DFT results

Q: What does harmonic transition-state theory on rev-vdW-DF2 give for the decomposition of CO2* into CO* and O* over the Mo/Si-terminated (110) facet of MoSi2 in its tetragonal phase (remark: this method missed its lab check on barriers)?
A: The log10 of the forward rate constant in s⁻¹ at 200 °C is 10.8, the log10 of the forward rate constant in s⁻¹ at 300 °C is 11.3, the log10 of the forward rate constant in s⁻¹ at 400 °C is 11.6, the log10 of the backward rate constant in site⁻¹ s⁻¹ at 300 °C and unit coverages is -2.0 and the log10 of the reactive sticking coefficient at 300 °C is 0.0.

Q: What does harmonic transition-state theory on optB88-vdW//rev-vdW-DF2 give for the reaction of adsorbed SiCl with adsorbed H to form adsorbed HCl and adsorbed Si on molybdenum (111) (remark: the same calculation in rev-vdW-DF2 missed its lab check on barriers; probably too high; only an estimate, as no saddle converged; a reactant or product has no intact minimum)?
A: The log10 of the site-normalized forward rate constant in s⁻¹ at unit coverages, 200 °C is -0.4, the log10 of the site-normalized forward rate constant in s⁻¹ at unit coverages, 300 °C is 2.2 and the log10 of the site-normalized forward rate constant in s⁻¹ at unit coverages, 400 °C is 4.1.

Task: estimate the harmonic transition-state theory on rev-vdW-DF2 result for the reaction Ta((CH3)3CN)(N(CH3)2)(NH2)* → Ta((CH3)3CN)(NH2)* + N(CH3)2* on N-terminated ε-TaN(10-11) (remark: this method missed its lab check on barriers).
Answer: log10 of the forward rate constant in s⁻¹ at 200 °C 3.0, log10 of the forward rate constant in s⁻¹ at 300 °C 4.6, log10 of the forward rate constant in s⁻¹ at 400 °C 5.8 and log10 of the backward rate constant in site⁻¹ s⁻¹ at 300 °C and unit coverages 3.7

Task: estimate the harmonic transition-state theory on r2SCAN+rVV10//rev-vdW-DF2 result for the reaction Al(CH3)3* + RuF5* → Al(CH3)3F* + RuF4* on Ru(0001) (remark: the same calculation in rev-vdW-DF2 missed its lab check on barriers; a lower path, on which other bonds change too, may exist; no saddle, as the path falls straight to the products; further bonds break past the saddle).
Answer: log10 of the site-normalized forward rate constant in s⁻¹ at unit coverages, 200 °C 8.6, log10 of the site-normalized forward rate constant in s⁻¹ at unit coverages, 300 °C 9.3 and log10 of the site-normalized forward rate constant in s⁻¹ at unit coverages, 400 °C 9.8

Q: What does harmonic transition-state theory on r2SCAN+rVV10//rev-vdW-DF2 give for the loss of one H atom from adsorbed SiH2CH3 to the Ni(111) surface, leaving SiHCH3* and H* (remark: the same calculation in rev-vdW-DF2 missed its lab check on barriers)?
A: The log10 of the forward rate constant in s⁻¹ at 200 °C is 12.7, the log10 of the forward rate constant in s⁻¹ at 300 °C is 12.7, the log10 of the forward rate constant in s⁻¹ at 400 °C is 12.8 and the log10 of the backward rate constant in site⁻¹ s⁻¹ at 300 °C and unit coverages is 10.8.

Q: What does harmonic transition-state theory on RPBE//rev-vdW-DF2 give for CHCHCHCC* → CHCHCH* + C2* on Ni-terminated δ-Ni2Si(100) (lattice parameters b < a < c)?
A: The log10 of the forward rate constant in s⁻¹ at 200 °C is 0.9, the log10 of the forward rate constant in s⁻¹ at 300 °C is 3.1, the log10 of the forward rate constant in s⁻¹ at 400 °C is 4.6 and the log10 of the backward rate constant in site⁻¹ s⁻¹ at 300 °C and unit coverages is 4.0.

Q: What does harmonic transition-state theory on optB88-vdW//rev-vdW-DF2 give for the reaction IrCp(CO)2* → IrCp(CO)* + CO* on Si-terminated IrSi(011) (axes b < a < c) (remark: the same calculation in rev-vdW-DF2 missed its lab check on barriers)?
A: The log10 of the forward rate constant in s⁻¹ at 200 °C is 13.0, the log10 of the forward rate constant in s⁻¹ at 300 °C is 13.1, the log10 of the forward rate constant in s⁻¹ at 400 °C is 13.1, the log10 of the backward rate constant in site⁻¹ s⁻¹ at 300 °C and unit coverages is 10.0 and the log10 of the reactive sticking coefficient at 300 °C is 0.0.

Task: estimate the harmonic transition-state theory on RPBE//rev-vdW-DF2 result for decomposition of adsorbed CCHC(O)CHC to adsorbed CCHCO and adsorbed CHC on the Rh(211) surface.
Answer: log10 of the forward rate constant in s⁻¹ at 200 °C 7.1, log10 of the forward rate constant in s⁻¹ at 300 °C 8.2, log10 of the forward rate constant in s⁻¹ at 400 °C 9.0 and log10 of the backward rate constant in site⁻¹ s⁻¹ at 300 °C and unit coverages 1.4

Q: What does harmonic transition-state theory on RPBE//rev-vdW-DF2 give for the reaction Co(EtCp)2* → Co(cyclo[C(CHCH3)CHCHCHCH])(EtCp)* + H* on Al/Co-terminated CoAl(110) (remark: the reactant is unbound in this method, so this means little)?
A: The log10 of the forward rate constant in s⁻¹ at 200 °C is 5.7, the log10 of the forward rate constant in s⁻¹ at 300 °C is 7.0 and the log10 of the forward rate constant in s⁻¹ at 400 °C is 7.9.

Q: What does harmonic transition-state theory on r2SCAN+rVV10//rev-vdW-DF2 give for the surface step AlH2(N(CH3)3)* → AlH(N(CH3)3)* + H* on the Al-terminated RuAl(100) surface (remark: the same calculation in rev-vdW-DF2 missed its lab check on barriers)?
A: The log10 of the forward rate constant in s⁻¹ at 200 °C is 1.0, the log10 of the forward rate constant in s⁻¹ at 300 °C is 3.2, the log10 of the forward rate constant in s⁻¹ at 400 °C is 4.8 and the log10 of the backward rate constant in site⁻¹ s⁻¹ at 300 °C and unit coverages is 10.8.

Task: estimate the harmonic transition-state theory on RPBE//rev-vdW-DF2 result for the loss of one I atom from adsorbed AlI3 to the Al/Ir-terminated IrAl(110) surface, leaving AlI2* and I* (remark: it probably has a faster way to split).
Answer: log10 of the forward rate constant in s⁻¹ at 200 °C 11.7, log10 of the forward rate constant in s⁻¹ at 300 °C 11.9, log10 of the forward rate constant in s⁻¹ at 400 °C 11.9, log10 of the backward rate constant in site⁻¹ s⁻¹ at 300 °C and unit coverages 11.1 and log10 of the reactive sticking coefficient at 300 °C 0.0

Task: estimate the harmonic transition-state theory on RPBE//rev-vdW-DF2 result for the loss of one I atom from adsorbed SiI2 to the Ni/Si-terminated NiSi(111) surface, leaving SiI* and I* (remark: the surface itself rearranges; a bond is so stretched that an adsorbate may be little more than its pieces; the saddle has no imaginary mode on a rigid slab; the barrier may be too low, as DFT didn't follow the whole path).
Answer: log10 of the forward rate constant in s⁻¹ at 200 °C 11.9, log10 of the forward rate constant in s⁻¹ at 300 °C 11.9 and log10 of the forward rate constant in s⁻¹ at 400 °C 11.9